Calculated properties

Q: What does LC-ωPBE-D3(BJ)/SMD//B3LYP-D4 with no outer waters give for the substitution step from [SiO(OH)<sub>3</sub>]⁻ to [Si(C<sub>6</sub>H<sub>4</sub>O<sub>2</sub>)(OH)<sub>3</sub>]⁻ in water (C<sub>6</sub>H<sub>6</sub>O<sub>2</sub> consumed, H<sub>2</sub>O released) (ligand, in any protonation state: catecholate) (remark: not checked against measurements, and ωB97M-V/SMD's mean absolute error on binding constants is 8.1 log units)?
A: The logarithmic equilibrium constant log K at 25 °C is 6.3.

Task: estimate the ωB97M-V/C-PCM//B3LYP-D4 with no outer waters result for the ligand-exchange equilibrium [TaO(OH)<sub>3</sub>(H<sub>2</sub>O)<sub>2</sub>] + CH<sub>4</sub>N<sub>2</sub>O ⇌ [Ta(CH<sub>4</sub>N<sub>2</sub>O)(OH)<sub>5</sub>] + H<sub>2</sub>O in water (ligand, in any protonation state: urea) (remark: not checked against measurements, and ωB97M-V/SMD's mean absolute error on binding constants is 8.1 log units).
Answer: logarithmic equilibrium constant log K at 25 °C 6.1

Q: What does DLPNO-CCSD(T)/CBS//B3LYP-D4 plus ωB97M-V/SMD solvation with no outer waters give for the substitution step from [Si(C<sub>3</sub>H<sub>2</sub>O<sub>4</sub>)(OH)<sub>3</sub>]⁻ to [Si(C<sub>3</sub>H<sub>2</sub>O<sub>4</sub>)<sub>2</sub>(OH)(H<sub>2</sub>O)]⁻ in water (C<sub>3</sub>H<sub>4</sub>O<sub>4</sub> consumed, H<sub>2</sub>O released) (ligand, in any protonation state: malonate) (remark: not checked against measurements, and ωB97M-V/SMD's mean absolute error on binding constants is 8.1 log units)?
A: The logarithmic equilibrium constant log K at 25 °C is -0.7.

Task: estimate the ωB97M-V/C-PCM//B3LYP-D4 with no outer waters result for the aqueous equilibrium [MoO4]²⁻ + C2H5NO2 ⇌ [MoO3(C2H3NO2)]²⁻ + H2O (ligand, in any protonation state: acetohydroxamate) (remark: not checked against measurements, and ωB97M-V/SMD's mean absolute error on binding constants is 8.1 log units).
Answer: logarithmic equilibrium constant log K at 25 °C 1.8